cubic Mg6GeO8 (Fm-3m, no. 225), external pressure of 6 GPa by evGW0@r2SCAN → calculated VBM–CBM gap 7.8 eV